Simulation summary

| formula | system | functional | remark | ΔE vs. wurtzite film [meV per formula unit] |
|---|---|---|---|---|
| layered hexagonal GaN alloyed with Sc (25% of the cation sublattice), flat layers imposed | clamped to the wurtzite phase's (0001) plane at -1% biaxial strain, one quasi-random Ga36Sc12N48 cell | GGA-PBEsol | not checked against measurements | 420.7 |
| layered hexagonal (held flat) AlN with B on 4.17% of the cation sites | clamped to the wurtzite phase's (0001) plane at +3% biaxial strain, one quasi-random Al46B2N48 cell | r2SCAN+rVV10 | not checked against measurements | 232.9 |